With PBEsol, we obtain for Co<sub>3</sub>Ag<sub>3</sub>Mo<sub>2</sub> (#38) (under uniaxial strain of -3% in the [010] direction) a volume of 13.9 Å³/atom.
With r²SCAN, we obtain for ordered Pd<sub>4</sub>Ga<sub>3</sub>Sn<sub>0.5</sub>Ge<sub>0.5</sub> (#146) (biaxially strained by -0.5% in the (0001) plane) a density of states within about 0.4 eV of the Fermi level of 0.204 states/eV per atom, an energy relative to the unstrained cell of 0.566 meV/atom and a mean in-plane stress, positive in tension of -1.049 GPa.
Calculations on LaOs2Ge2 (I4/mmm) (on the lattice of PuOs2Ge2) with HSE06 yield a density of states within about 0.2 eV of the Fermi level of 0.359 states/eV per atom.
Calculations on Ba2CuInO3S (P4/nmm) (+4.5% shear strain between [110] and [001]) with TPSS (remark: doubtful: the cells may differ in a second way, such as a distortion that only some of them made, so their differences needn't come from the stated change) yield a calculated band gap of 0.63 eV.
With PBEsol, we obtain for δ-Ni<sub>3</sub>Nb (sheared by +2.25% between the [010] and [100] axes) a density of states within about 0.2 eV of the Fermi level of 0.644 states/eV per atom, an energy relative to the unstrained cell of 1.226 meV/atom and a shear stress of 1.412 GPa.
With r²SCAN, we obtain for Ni<sub>2</sub>Au<sub>2</sub>W (#12) a volume of 14.3 Å³/atom.
With PBEsol, we obtain for Al<sub>3</sub>Rh<sub>2</sub> (#139) a calculated band gap of 0.00 eV.
Calculations on KYbS2 (P63/mmc) with MACE-MPA-0 (machine-learned potential) (remark: doubtful: it relaxed to a cell whose proportions differ from the given one's by over 8%) yield an elastic constant C11 of 27.08 GPa, an elastic constant C12 of 30.81 GPa, an elastic constant C13 of 24.79 GPa, an elastic constant C33 of 40.95 GPa and an elastic constant C44 of 19.62 GPa.